DFT results

Compound & Symmetry & Functional & Shear modulus [GPa] & Young's modulus [GPa] \\
\hline
Ni$_{3}$In$_{2}$S$_{2}$ shandite & - & r2SCAN & 40 & 105 \\
Cd2 Cu1 La6 & P$\bar{6}$2m, #189 & PBEsol & 17 & 45 \\
Ba1 La4 O6 & C2/m, #12 & r2SCAN & 44 & 116 \\
Bi3ScS6 & R-3 & r²SCAN+rVV10 & 16 & 44 \\
Si4 Ti1 W1 & F222, #22 & r2SCAN & 134 & 322 \\
As4 Pd1 Se8 Tl2 & P$\bar{1}$, #2 & r²SCAN+rVV10 & 9 & 24 \\
Cu4 Ge2 Mg1 O8 Zn1 & P2/m, #10 & PBEsol & 60 & 158 \\
B6 V1 W2 & R$\bar{3}$m, #166 & r²SCAN+rVV10 & 260 & 614 \\
LuCuO2 & R-3m & r²SCAN+U & 39 & 108 \\
Mg3 N8 Nb1 Zr4 & R$\bar{3}$m, #166 & r2SCAN & 155 & 376 \\
Br1 Ca2 I1 Te1 & R3m, #160 & r²SCAN+rVV10 & 12 & 29 \\
Ge9 Si1 & Cmcm, #63 & r2SCAN & 52 & 126 \\
Na2SnBi3 & Pmn21 & r²SCAN+rVV10 & 12 & 30 \\
S5 Se1 Zr3 & Pnma, #62 & r²SCAN+rVV10 & 26 & 65 \\
Al7 Ge1 Re4 & P3$_{2}$12, #153 & r2SCAN & 115 & 290 \\
matlockite-type PbBrF & - & r2SCAN & 17 & 45 \\